{"compound": "ScHf2B6", "space_group": "P-31m", "system": "neutral B vacancy, 27-atom cell", "method": "r²SCAN", "average outward relaxation of the first-neighbor shell around the defect [Å]": 0.128, "maximum atomic displacement in the host lattice [Å]": 0.142}
{"compound": "AlGaS₂Se", "space_group": "Cm", "system": "neutral vacancy on the S sublattice (V_S) (2-fold site), 30-site supercell", "method": "r²SCAN", "average outward relaxation of the first-neighbor shell around the defect [Å]": -0.331, "maximum atomic displacement in the host lattice [Å]": 0.529}
{"compound": "InGaF6", "space_group": "P-31c", "system": "neutral In vacancy, 48-atom cell", "method": "r²SCAN", "average outward relaxation of the first-neighbor shell around the defect [Å]": -0.192, "maximum atomic displacement in the host lattice [Å]": 0.413}
{"compound": "In₂Ni₂Mg₃", "space_group": "R3̄m", "system": "neutral Ni-on-Mg antisite defect (Ni_Mg) (14-fold site), 28-site supercell", "method": "r²SCAN", "average outward relaxation of the first-neighbor shell around the defect [Å]": -0.078, "maximum atomic displacement in the host lattice [Å]": 0.177}
{"compound": "SnSi₇Ge₈", "space_group": "P3m1", "system": "neutral vacancy on the Ge sublattice (V_Ge) (site 2 of 4), 32-site supercell", "method": "r²SCAN", "average outward relaxation of the first-neighbor shell around the defect [Å]": -0.037, "maximum atomic displacement in the host lattice [Å]": 0.296}
{"compound": "Ag₃Au₂", "space_group": "C2/m", "system": "neutral vacancy on the Au sublattice (V_Au), 30-site supercell", "method": "r²SCAN", "average outward relaxation of the first-neighbor shell around the defect [Å]": -0.035, "maximum atomic displacement in the host lattice [Å]": 0.057}
{"compound": "Ga6PAs2Sb3", "space_group": "P3m1", "system": "neutral Sb-on-As antisite (site 1 of 2), 36-atom cell", "method": "r²SCAN", "average outward relaxation of the first-neighbor shell around the defect [Å]": 0.134, "maximum atomic displacement in the host lattice [Å]": 0.153}
{"compound": "Nb3CN2", "space_group": "P-6m2", "system": "neutral Nb vacancy (site 3 of 3), 48-atom cell", "method": "r²SCAN", "average outward relaxation of the first-neighbor shell around the defect [Å]": 0.117, "maximum atomic displacement in the host lattice [Å]": 0.161}
{"compound": "Sr₃Sb₂S₄Te₂", "space_group": "R3̄m", "system": "neutral vacancy on the S sublattice (V_S) (next to 3 Sb and 3 Sr), 33-site supercell", "method": "r2SCAN+D3(BJ)", "average outward relaxation of the first-neighbor shell around the defect [Å]": -0.103, "maximum atomic displacement in the host lattice [Å]": 0.231}
{"compound": "SrBaTe₂", "space_group": "P4/mmm", "system": "neutral Sr-on-Ba antisite defect (Sr_Ba), 32-site supercell", "method": "r²SCAN", "average outward relaxation of the first-neighbor shell around the defect [Å]": -0.067, "maximum atomic displacement in the host lattice [Å]": 0.068}
{"compound": "Cu₃TeS₃F", "space_group": "R3m", "system": "neutral vacancy on the S sublattice (V_S), 32-site supercell", "method": "GGA-PBEsol", "average outward relaxation of the first-neighbor shell around the defect [Å]": -0.112, "maximum atomic displacement in the host lattice [Å]": 0.733}
{"compound": "TiW₂HfO₈", "space_group": "Imm2", "system": "neutral vacancy on the W sublattice (V_W) (site 1 of 2), 36-site supercell", "method": "r²SCAN", "average outward relaxation of the first-neighbor shell around the defect [Å]": 0.222, "maximum atomic displacement in the host lattice [Å]": 0.260}
{"compound": "Pt₃Nb₂S₆Se₄", "space_group": "P3m1", "system": "neutral vacancy on the S sublattice (V_S) (site 3 of 6), 45-site supercell", "method": "r2SCAN+D3(BJ)", "average outward relaxation of the first-neighbor shell around the defect [Å]": -0.023, "maximum atomic displacement in the host lattice [Å]": 0.113}
{"compound": "Al₂CuAu₇", "space_group": "I4/mmm", "system": "neutral Cu-on-Al antisite defect (Cu_Al), 30-site supercell", "method": "r²SCAN", "average outward relaxation of the first-neighbor shell around the defect [Å]": -0.001, "maximum atomic displacement in the host lattice [Å]": 0.055}
{"compound": "Ta2MoRh9", "space_group": "P4/mmm", "system": "neutral Ta vacancy, 48-atom cell", "method": "r²SCAN", "average outward relaxation of the first-neighbor shell around the defect [Å]": -0.004, "maximum atomic displacement in the host lattice [Å]": 0.084}
{"compound": "Zn₅MgS₂Se₄", "space_group": "Cm", "system": "neutral Mg-on-Zn antisite defect (Mg_Zn) (site 5 of 5), 24-site supercell", "method": "r²SCAN", "average outward relaxation of the first-neighbor shell around the defect [Å]": 0.074, "maximum atomic displacement in the host lattice [Å]": 0.094}